| crystal | space group | case | functional | remark | result |
|---|---|---|---|---|---|
| lithium iron chloride LiFeCl6 | P-1 | - | PET-OMat-S (machine-learned potential) | - | bulk modulus 14 GPa |
| Cu-Mg-Al compound Cu6MgAl | P-6m2 | - | HISS | doubtful | density of states within about 0.2 eV of the Fermi level 0.251 states/eV per atom |
| La4P3Se | I4/mmm | - | DFT-r2SCAN | - | formation energy -1.99 eV/atom |
| Ga4NPAs2 | Pm | - | DFT-PBEsol | - | volume 18.8 Å³/atom |
| WC-type ZrTe | - | uniaxial strain ∥ [11-20]: +1.5% | WC | - | density of states within about 0.2 eV of the Fermi level 0.171 states/eV per atom; mean Fermi velocity 2.575 10⁵ m/s; energy relative to the unstrained cell 1.503 meV/atom; uniaxial stress, positive in tension 1.368 GPa |
| magnesium gallium selenide MgGa2Se4 | P-42m | - | DFT-r2SCAN | - | density 4.480 g/cm³; mean distance to the nearest neighbour 2.450 Å; lattice constant a 5.484 Å; lattice constant c 5.911 Å; mean distance from the Ga site to its 4 nearest neighbours 2.432 Å |
| AlGaNSb | Pmn21 | - | DFT-HSE06 | - | formation energy -0.16 eV/atom |
| AgScSe2 | I-42d | - | DFT-HSE06 | - | electron effective mass 0.93 m_e |
| AlGa4N4As | I-4m2 | - | MACE-MPA-0 (machine-learned potential) | doubtful: it relaxed to a cell whose proportions differ from the given one's by over 8%; without LO-TO splitting | highest zone-center phonon 638 cm-1 |
| Ti2NbGa | Fm-3m | - | DFT-PBEsol | - | elastic Debye temperature 394.9 K |
| cadmium magnesium platinum antimonide CdMgPtSb | F-43m | - | PET-OMAD-S (machine-learned potential) | doubtful: the cell is unstable against strain in DFT | elastic constant C11 65.81 GPa; elastic constant C12 100.6 GPa; elastic constant C44 -55.02 GPa |
| Hf-Pd-Ag-Zn compound HfPdAgZn | F-43m | - | PET-OMAD-S (machine-learned potential) | - | formation energy -0.35 eV/atom |
| CdLi2SiSe2Te2 | C2 | - | DFT-r2SCAN | - | mean distance from the Si site to its 4 nearest neighbours 2.406 Å |
| lanthanum indium telluride LaInTe2 | R3m | - | DFT (LDA) | - | formation energy -0.95 eV/atom |
| thallium cadmium zinc fluoride Tl2CdZnF6 | P4/mmm | +2.4% equibiaxial strain in (001) | r2SCAN+SOC | - | energy relative to the unstrained cell 7.172 meV/atom; mean in-plane stress, positive in tension 2.931 GPa |
| HfTi2B6 | P6/mmm | - | OFR2 | - | volume 9.0 Å³/atom |